Simulation summary

1. Ce2YMn4Sn4 (Immm): PBEsol mean density of states in a window of roughly ±0.4 eV centred on E_F 1.846 states/eV per atom, spin polarization near the Fermi level -48.04 %, maximum atom-resolved spin moment 2.853 μ_B
2. gallium orthotantalate (P1, #1): PBEsol effective mass of electrons 1.42 m_0
3. WZr8 (I4/mmm, #139): PBEsol lowest zone-centre optic mode frequency (negative when imaginary) -42.57 1/cm
4. CdZnPbSe4 (I-4), on the lattice of CdZnSnSe4: r2SCAN theoretical E_g^dir 0.549 eV
5. HgZnMg2SSe3 (Pm, #6), at 4 GPa: HSE06 theoretical E_g^dir 2.038 eV, harmonic average of the effective mass of holes over crystal directions 0.383 m_0
6. GaCuMg4 (I422, #97), +2.4% biaxial strain in the (110) plane: r2SCAN a-axis length 6.619 Å, c lattice constant 5.333 Å, mass per unit volume 3.278 g/cm^3, average nearest-neighbour interatomic distance 2.760 Å, shortest Cu–neighbor distance in the first coordination shell 2.667 Å, longest Cu bond length in the first coordination shell 2.832 Å
7. MnFePtNi5 (P4/mmm): PET-OMat-S (machine-learned potential) lowest zone-centre optic mode frequency (negative when imaginary) 121.9 1/cm
8. CrCoS2Br2, nanosheet, +2% uniaxial strain along a shortest lattice vector, other dimensions held: PBEsol average nearest-neighbour interatomic distance 2.317 Å, out-of-plane distance between the outermost atoms 5.689 Å, shortest S–neighbor distance in the first coordination shell 2.206 Å, longest S bond length in the first coordination shell 2.393 Å